HSE gives BaPb$_{2}$O$_{3}$ [Imma] a formation enthalpy of -1.6 eV/atom.
PBEsol+SOC predicts that 1T-VTe2 [P-3m1] has a net magnetic moment μ of 0.4 μB per atom.
GGA-PBEsol predicts that CaNi$_{2}$Zn$_{2}$ [I4/mmm] has a formation enthalpy of -0.2 eV/atom.
r2SCAN+SOC predicts that AgCuGa$_{2}$Te$_{3}$S [Cm] (+1.5% equibiaxial strain in (001)) has a calculated band gap of 0.0 eV.
In experiments on unstrained WS2 (hexagonal, P63/mmc), the density is 7.5 g/cm³ (298 K). In experiments on unstrained WS2 (tungstenite, P63/mmc), a = 3.154, c = 12.362 Å. r2SCAN+D3(BJ) gives 2H-tungsten disulfide ([1$\bar{1}$00] axis strained uniaxially by -1.5%) an a of 3.136 angstrom, a lattice parameter c of 12.42 angstrom, a calculated density of 7.713 g/cm³, a mean nearest-neighbor separation of 2.393 angstrom, a minimum first-shell distance around W of 2.393 angstrom and a maximum first-shell bond length around tungsten of 2.405 angstrom.
GGA-PBEsol gives Ba3Y4O9 [R3] a frequency of the highest optical mode at Γ in the computed cell of 646.4 cm⁻¹.
r²SCAN gives VFeCoIn [F$\bar{4}$3m] (remark: not the ground state; doubtful) a volume per atom of 14 Å³ per atom.
LDA predicts that Pb$_{2}$Zn$_{3}$S$_{2}$Se$_{3}$ [R3m] has an effective mass of electrons of 0.64 m_0.